{"compound": "Cu2ZnGeTe4", "space_group": "I-42m", "method": "r2SCANh", "remark": "doubtful", "calculated widest DOS gap near the Fermi level EF [eV]": 0.367}
{"compound": "KAuCl4 (potassium chloroaurate)", "space_group": "P2_1/c, #14", "system": "Ge_Au (site 1 of 2), 1 in 4", "method": "HSE06 hybrid DFT", "calculated widest DOS gap near the Fermi level EF [eV]": 2.005, "calculated E_LUMO − E_HOMO [eV]": 1.657, "total magnetic moment per cell [μ_B]": 1, "max. atomic spin moment ms [μ_B]": 0.461}
{"compound": "LaLuTa2O8", "space_group": "P2, #3", "method": "HSE06 hybrid DFT", "calculated widest DOS gap near the Fermi level EF [eV]": 5.582, "calculated E_LUMO − E_HOMO [eV]": 5.582}
{"compound": "K2NaInAs2", "space_group": "C2/c, #15", "method": "DD-RSH-CAM", "calculated widest DOS gap near the Fermi level EF [eV]": 1.584, "calculated E_LUMO − E_HOMO [eV]": 1.584}
{"compound": "Bi2S3O12", "space_group": "C2/c", "system": "P substituting for O (site 3 of 6), 1 in 24", "method": "DFT-LDA", "remark": "doubtful", "calculated widest DOS gap near the Fermi level EF [eV]": 1.445}
{"compound": "Cd3ZnSn2O8", "space_group": "Pm, #6", "method": "r2SCAN meta-GGA", "calculated widest DOS gap near the Fermi level EF [eV]": 1.252, "calculated E_LUMO − E_HOMO [eV]": 1.252}
{"compound": "tetradymite-type Bi2Te2Se", "space_group": "R-3m, #166", "system": "Si_Bi, 1 in 14", "measured": "undoped Bi2Te2Se (R-3m): band gap 0.3 eV", "method": "rev-vdW-DF2", "remark": "doubtful", "calculated widest DOS gap near the Fermi level EF [eV]": 0.239}
{"compound": "Na2AgAsS4", "space_group": "I-4", "system": "neutral As interstitial, 32-atom cell", "method": "HSE06 hybrid DFT", "calculated widest DOS gap near the Fermi level EF [eV]": 1.859, "calculated E_LUMO − E_HOMO [eV]": 0.000}
{"compound": "Ga3Al4P4As3", "space_group": "R3m, #160", "system": "Te_P (site 2 of 4), 1 in 12", "method": "DFT (PBEsol)", "calculated widest DOS gap near the Fermi level EF [eV]": 0.935, "calculated E_LUMO − E_HOMO [eV]": 0.000}
{"compound": "Rb2Sb2Al2O7", "space_group": "P-3m1", "system": "Cl substituting for O (5-fold site), 1 in 14", "method": "PBE0", "remark": "doubtful", "calculated widest DOS gap near the Fermi level EF [eV]": 2.218}
{"compound": "BS2 (boron disulfide)", "space_group": "P2_1/c, #14", "system": "Ge_B (site 2 of 2), 1 in 8", "method": "r2SCAN+D3(BJ)", "calculated widest DOS gap near the Fermi level EF [eV]": 1.628, "calculated E_LUMO − E_HOMO [eV]": 0.050}
{"compound": "Ba6SSe5", "space_group": "C2/m, #12", "system": "Cl_Se (site 2 of 3), 1 in 20", "method": "HSE06 hybrid DFT", "calculated widest DOS gap near the Fermi level EF [eV]": 2.836, "calculated E_LUMO − E_HOMO [eV]": 0.000}